Computed values

Task: estimate the HSE06 on r2SCAN geometries result for In2O3 (Ia-3) with I on 2.08% of the O sites (9.5×10²⁰ cm⁻³) (periodic array of neutral dopants, at the undoped r2SCAN lattice, no spin-orbit coupling) (remark: not checked against measurements).
Answer: cell volume times rms matrix element of the dopant potential between conduction states separated by 0.62 Å⁻¹ and lying 1.21 eV from the band edge 35 eV Å³

Task: estimate the LAK on r2SCAN geometries result for SnO2 (tetragonal, P42/mnm) with 3.12% I occupancy of the O site (1.7×10²¹ cm⁻³) (neutral dopants repeated periodically, r2SCAN lattice constants of the undoped host, site symmetry m (C_s), SOC neglected) (remark: not checked against measurements; the host is distorted throughout the cell; another form is close in energy, and other methods may prefer it).
Answer: cell volume times rms matrix element of the dopant potential between conduction states separated by 0.82 Å⁻¹ and lying 1.90 eV from the band edge 37 eV Å³